Crystal	Symmetry	Case	Functional	Result	expt.
monoclinic Sm2NiCoO6	P2_1/c, no. 14	-	r2SCAN+U	modulus of elasticity in shear 77 GPa; E-modulus 202 GPa	-
rhombohedral MgTi3Ni4	R-3m, no. 166	-	OFR2	enthalpy of formation -0.4 eV/atom	-
tetragonal AgCd2GaO4	I-42m, no. 121	-	HSE06 with spin-orbit coupling where it matters, at 300 K	HSE06 hole DOS mass 7.49 m_e	-
tetragonal Pt7InSb2	I4/mmm, no. 139	-	the RPA on the bulk modulus (on r2SCAN's orbitals)	random phase approximation (RPA) bulk modulus B 189 GPa	-
hexagonal Mn2V3O8	P6_3mc, no. 186	-	r2SCAN+rVV10	volume 10 Å³ per atom	-
tetragonal Y4SiS3	I4/mmm, no. 139	-	r2SCAN	K0 89 GPa	-
Ag2PbO2	C2/c	-	r2SCAN	enthalpy of formation -0.6 eV/atom	-
TaSe	R-3m	-	r2SCAN+rVV10	net magnetic moment μ 0.0 μB/atom	-
MgSnAsP	I212121	-	r2SCAN+rVV10	K0 59 GPa	-
tetragonal YCo9Si4	I4/mcm, no. 140	-	r2SCAN	second-largest principal plasma energy ħω_p as a fraction of the largest 0.84; solar absorptivity of a planar surface 41 %; visible light transmission (VLT) at 200 nm film thickness 0.00 %; Q_LSP (−ε′/ε″) at 555 nm 0.12; reflectance at 555 nm 53 %; reflectance difference between polarizations at 555 nm 4 points	-
Pt5HgP	P4/mmm	wavelength: 633, thickness: 10	PBEsol	smallest principal value of ħω_p 4.14 eV; second-largest principal plasma energy ħω_p as a fraction of the largest 1; reflectance at 633 nm 63 %; Q_LSP (−ε′/ε″) at 633 nm 0.18; CIE 1976 lightness (L*) 84; colour coordinate a* -3	-
orthorhombic BaTm2NiO5	Immm, no. 71	-	r2SCAN+U	enthalpy of formation -3.2 eV/atom	-
orthorhombic Ti3Sn7O20	Cmmm, no. 65	(010) surface	r2SCAN+rVV10	valence band maximum below the vacuum level 7.6 eV	-
6H-SiC	-	-	HSE06	theoretical lowest direct bandgap 4.13 eV; density 3.24 g cm⁻³; energy relative to competing phases -276 meV per atom	density 3210 kg/m³ (6H, 300 K); SiC (3C, F-43m): smallest direct gap 6.0 eV (298 K)
orthorhombic ScHf	Pmma, no. 51	spin-orbit: if heavy	Eliashberg theory (on r2SCAN's linear response, with PBEsol's spin-orbit correction)	intrinsic coherence length ξ0 (r²SCAN, SOC-corrected where applicable) 232 nm; spread of the SC gap Δ(k) over the FS (r2SCAN, incl. any SOC correction) 57 %; electron–phonon coupling constant times mean square phonon energy (r2SCAN, including any spin–orbit correction) 144 meV²	-
rhombohedral K3Mn2O8	R-3m, no. 166	-	r2SCAN+U	K0 33 GPa	-
hexagonal Cs3O	P6_3/mcm, no. 193	(11-20) surface	r2SCAN+rVV10	surface energy 0.1 J/m^2	-
orthorhombic CsSmGeSe4	P2_12_12_1, no. 19	-	r2SCAN+rVV10	modulus of elasticity in shear 12 GPa; E-modulus 30 GPa	-
monoclinic KCu3Te2	C2/m, no. 12	-	r2SCAN+rVV10	enthalpy of formation -0.4 eV/atom	-
cubic ScPdCu4	F-43m, no. 216	-	r2SCAN	enthalpy of formation -0.4 eV/atom	-
LaZnPO	P4/nmm	-	r2SCAN	maximum directional lattice thermal conductivity at room temperature from the Boltzmann transport equation with r2SCAN 10.04 W/(m·K); lattice thermal conductivity enhancement on isotopic purification at room temperature (r2SCAN) 1.4 %	-
tetragonal CuHg2BS4	I-4, no. 82	-	r2SCAN	density 6.52 g cm⁻³; energy relative to competing phases 34 meV per atom; cohesive energy 3.16 eV/atom	-
monoclinic Li2MgGeO4	Pc, no. 7	-	r2SCAN	density 3.35 g cm⁻³; energy relative to competing phases -15 meV per atom; cohesive energy 4.87 eV/atom	-
orthorhombic SrPrAl3O7	Cmm2, no. 35	-	r2SCAN	K0 120 GPa	-